## a-HfO2 with an Al3Mo metal gate
r2SCAN results
remark: a learned potential made the glass; this method failed a lab check: effective work function on HfO₂
effective work function: 3.454 eV

## Pt3Sn(111)/SnO2(110) interface
r2SCAN+rVV10 with HSE06 band edges results
electron barrier: 0.20 eV

## monolayer TiS3 on Bi(01-12)
r2SCAN+rVV10 with HSE06 band edges results
remark: this method failed a lab check: a barrier's change between two contacts, against spectra
electron barrier: 0.245 eV
hole barrier: 0.87 eV

## YSi on Si(110), with segregated H
r2SCAN with HSE06 band edges results
remark: this method failed its lab check
electron barrier: 0.55 eV
hole barrier: 0.57 eV

## TiNi on 3C-SiC(001)
r2SCAN with HSE06 band edges results
remark: this method failed its lab check
electron barrier: 0.38 eV
hole barrier: 1.84 eV

## a-HfO2 with a crystalline Ru3Al metal gate, with 7 O/nm² at the interface
r2SCAN with HSE06 band edges results
remark: a learned potential made the glass; doubtful
hole barrier: 3.14 eV

## Immm V3B4(001) on Fm-3m SrTe(100)
r2SCAN+rVV10 results
shortest distance across: 2.89 Å
interface dipole: 1.30 eV

## β-(AlxGa1−x)2O3 (x = 0.75)/β-Al1.5In0.25Ga0.25O3 interface on a (001) β-Al1.5In0.25Ga0.25O3 substrate
a dielectric-dependent hybrid + SOC results
electron barrier from the first layer into the second: -0.447 eV
calculated first layer's gap: 6.828 eV
calculated second layer's gap: 6.341 eV

## BaxSr1−xTiO3 (x = 0.5)/SrHfxSn1−xO3 (x = 0.5) interface on a (001) LaScO3 substrate
a dielectric-dependent hybrid + SOC results
remark: this method failed a lab check: barrier for electrons
electron barrier from the first layer into the second: 2.569 eV

## 1L-MoxW1−xTe2 (x = 0.5)/1L-PtSeS
HSE06 with r2SCAN's spin-orbit shift results
calculated lower sheet's gap: 2.111 eV
calculated upper sheet's gap: 1.286 eV

## largely disordered AgNi on amorphous HfO2
r2SCAN results
remark: a learned potential made the glass; this method failed its lab check
effective work function: 4.170 eV

## Mo0.75W0.25Te2 on MoSeS
r2SCAN+rVV10 with HSE06 band edges results
electron barrier from the lower sheet into the upper: 0.588 eV

## Pd2B deposited on AlN(000-1)
r2SCAN results
interface energy: 1.85 J/m²

## monolayer ZrNCl on a Pt(100) electrode
r2SCAN+rVV10 with HSE06 band edges results
remark: this method failed a lab check: a barrier's change between two contacts, against spectra
electron barrier: 0.535 eV
hole barrier: 2.346 eV

## CaxPb1−xTiO3 (x = 0.5)/KTaxNb1−xO3 (x = 0.75) interface on a (001) Ca0.5Pb0.5TiO3 substrate
a dielectric-dependent hybrid + SOC results
remark: this method failed a lab check: barrier for electrons
electron barrier from the first layer into the second: -0.283 eV

## Sr deposited on Ga2AsP(110)
r2SCAN with HSE06 band edges results
remark: this method failed a lab check: a barrier's change between two contacts on one III–V crystal; this method failed a lab check: a barrier's change between two nitrides or other such compounds on Si or Ge
electron barrier: 0.83 eV
hole barrier: 0.97 eV

## 1L-MoSe2/1L-antimonene
r2SCAN+rVV10 results
binding energy: 13.98 meV/Å²
spacing: 3.669 Å
interface dipole: 0.052 eV

## Ti3Ga deposited on Ge(100)
r2SCAN with HSE06 band edges results
remark: this method failed its lab check
electron barrier: 0.46 eV
hole barrier: 0.19 eV

## Immm Li2PdO2(011) on P63/mmc LiNbO2(0001)
r2SCAN+rVV10 with HSE06 band edges results
valence offset (film less substrate): -2.35 eV
conduction offset (film less substrate): -1.47 eV

## Zr3Si2 on Si(001), with segregated In
r2SCAN with HSE06 band edges results
remark: this method failed its lab check
electron barrier: 0.23 eV
hole barrier: 0.89 eV

## largely disordered RuZr on amorphous HfO2 with 2 O/nm² between them
r2SCAN results
remark: a learned potential made the glass; this method failed its lab check
effective work function: 3.880 eV

## LaOCl(001)/VFeSb(100) heterointerface
r2SCAN+rVV10 with HSE06 band edges results
valence offset (film less substrate): -3.62 eV
conduction offset (film less substrate): 0.54 eV

## InAs0.75P0.25/In0.625Ga0.375As on InAs0.75P0.25(110)
HSE06 + SOC results
electron barrier from the first layer into the second: -0.146 eV
hole barrier from the first layer into the second: -0.152 eV
calculated first layer's gap: 0.544 eV
calculated second layer's gap: 0.246 eV

## ScAlN2(010) [wurtzite (10-10)] covered by LaSb(100)
r2SCAN+rVV10 results
remark: this method failed a lab check: work of separation
work of separation: 1.04 J/m²